solid C18H45B3N6 (SMILES CC(C)N(B1NB(N(C(C)C)C(C)C)NB(N(C(C)C)C(C)C)N1)C(C)C), molecular crystal, sp. gr. Cc, 2 formula units per primitive cell (half the conventional C-centred cell) by PBE0-D4//rev-vdW-DF2 (remark: the same calculation in rev-vdW-DF2 missed its lab check on differences between like compounds; melting and decomposition are ignored) → log10 of the vapor pressure in Pa at 25 °C -1.3, log10 of the vapor pressure in Pa at 125 °C 3.6, log10 of the vapor pressure in Pa at 175 °C 5.2, log10 of the vapor pressure in Pa at 225 °C 6.4, temperature for a sublimation pressure of 1 Torr 362 K
solid Al2(OSiMe3)2Cl4, crystalline molecular solid, P21/c symmetry, primitive-cell Z = 2 by r²SCAN+rVV10//rev-vdW-DF2 (remark: the same calculation in rev-vdW-DF2 missed its lab check on differences between like compounds; melting and decomposition are ignored) → log10 of the vapor pressure in Pa at 25 °C -1.0, log10 of the vapor pressure in Pa at 50 °C 0.4
solid Zn(C11H22N2OPS)2 (C11H22N2OPS has SMILES CC(C)P([S-])(=NC(=O)N1CCCC1)C(C)C), crystalline molecular solid, P-1 symmetry, primitive-cell Z = 2 by r²SCAN-D4//rev-vdW-DF2 (remark: the same calculation in rev-vdW-DF2 missed its lab check on differences between like compounds; melting and decomposition are ignored; this method overstates metal-organics' vapor pressures, on average over tenfold; a very soft mode may overstate the entropy and pressure) → log10 of the vapor pressure in Pa at 225 °C 3.2, log10 of the vapor pressure in Pa at 275 °C 4.9, log10 of the vapor pressure in Pa at 325 °C 6.2